DFT results

Crystal & Space group & Functional & g(E$_F$) [per eV per atom] \\
\hline
tetragonal Al$_2$TaSc & P4/mmm & r2SCAN & 0.37 \\
Rh5Cu5B2 & F-43m & r2SCAN & 0.48 \\
hexagonal Co$_3$Mg$_2$Ge & P6$_3$/mmc & r2SCAN & 0.66 \\
monoclinic Sn$_4$Pt$_2$Pd & C2/m & r2SCAN & 0.38 \\